Computed values

Crystal & Space group & Case & Method & Result \\
\hline
Sc3Rh2In4 & P-6 & - & r2SCAN & density of states within about 0.4 eV of the Fermi level 0.513 states/eV per atom \\
hexagonal Au-Bi compound Au$_2$Bi$_3$ & P6$_3$/mmc & substitutional In impurity at the Au site, on 1 of 12 sublattice sites & PBEsol & density of states within about 0.4 eV of the Fermi level 0.371 states/eV per atom \\
Heusler FeCo$_2$Ge & Fm$\bar{3}$m & substitutional Mn impurity at the Ge site, on 1 of 8 sublattice sites & vdW-DF2 & density of states within about 0.4 eV of the Fermi level 1.109 states/eV per atom; spin polarisation near the Fermi level -60.44 %; net spin moment of the cell 47.71 μB; largest spin moment on one atom 3.324 μB \\
tetragonal Ag-Cu-In compound Ag$_4$CuIn & P4/mmm & neutral missing Ag atom (12-fold site), 24-atom supercell & HSE06 & density of states within about 0.4 eV of the Fermi level 0.267 states/eV per atom \\